DFT results

Q: What does r2SCAN+U give for Ca1 Cr1 La1 Mo1 O6 (space group No. 7)?
A: The electric field gradient Vzz at Mo is -11.4 ×10²¹ V/m², the EFG asymmetry parameter η at the Mo site is 0.22, the magnitude of the Mo quadrupole coupling constant is 6.06 MHz and the highest zero-field quadrupole resonance frequency of the Mo nuclei is 1.80 MHz.

Task: estimate the r2SCAN+rVV10 result for Cl1 I2 Pu1 (space group No. 71).
Answer: spin splitting between the valence band edges 0.99 eV and E_CBM(opposite spin) − E_CBM 1.69 eV